DFT results

Pt₂In₃(011̄1) in No. 164 / the study of adsorption in HSE06+D4 (starting from r²SCAN's structures) / adsorption energy of H by HSE06+D4: -0.06 eV / adsorption energy of S by HSE06+D4: -0.58 eV / adsorption energy of H less that of S by HSE06+D4: 0.52 eV
Cu2NiGe in Pmmn, (201) surface / the study of adsorption in HSE06+D4 (starting from r²SCAN's structures) / adsorption energy of H by HSE06+D4: -0.64 eV
α-Fe₂O₃(011̄2), slab: large / the study of adsorption in HSE06+D4 (starting from r²SCAN's structures) / adsorption energy of H by HSE06+D4: -0.75 eV
ordered In₀.₇₅Al₀.₂₅N(010) in No. 8 / the study of adsorption in HSE06+D4 (starting from r²SCAN's structures) (remark: at this coverage) / adsorption energy of H by HSE06+D4: -0.92 eV
Pt4SiAs5Se2 in P21, (001) surface / the study of adsorption in HSE06+D4 (starting from r²SCAN's structures) / adsorption energy of H by HSE06+D4: -0.66 eV / adsorption energy of S by HSE06+D4: 0.07 eV / adsorption energy of H less that of S by HSE06+D4: -0.74 eV
Ni₃In₂Sb(0001) in No. 187 / the study of adsorption in HSE06+D4 (starting from r²SCAN's structures) / adsorption energy of H by HSE06+D4: -1.07 eV / adsorption energy of S by HSE06+D4: -2.28 eV / adsorption energy of H less that of S by HSE06+D4: 1.21 eV
Mg4Zn3O7 in P63, (12-30) surface / the study of adsorption in HSE06+D4 (starting from r²SCAN's structures) (remark: at this coverage) / adsorption energy of H by HSE06+D4: 0.51 eV
Zr₄Ga₃Si₄(010) in No. 63 / the study of adsorption in HSE06+D4 (starting from r²SCAN's structures) / adsorption energy of H by HSE06+D4: -0.02 eV